When Na2 Si1 Te4 in P2_1/c, No. 14 is calculated with HSEsol, the net magnetic moment μ is 0.0 μB/atom.

We ran r²SCAN on Co8 Zn1 in I4/mmm, No. 139 and found that its net magnetic moment μ is 1.6 μB/atom.

We ran r²SCAN on Al1 C1 Ta1 Ti1 in P-3m1, No. 164 and found that its net magnetic moment μ is 0.0 μB/atom.

We ran r²SCAN+U on Co1 O6 Ru1 Sr2 in C2/m, No. 12 and found that its net magnetic moment μ is 0.0 μB/atom.

We ran r²SCAN on Au3 Ba1 Sb1 in Cmcm, No. 63 and found that its net magnetic moment μ is 0.0 μB/atom.

When Cr5(PO4)4 in P-1 is calculated with HSE06, the net magnetic moment μ is 0.0 μB/atom.

When bismuth telluride in C2/m, No. 12 is calculated with rev-vdW-DF2, the net magnetic moment μ is 0.0 μB/atom.

We ran HSE06 on Bi2 O10 Te3 in C2/c, No. 15 and found that its net magnetic moment μ is 0.0 μB/atom.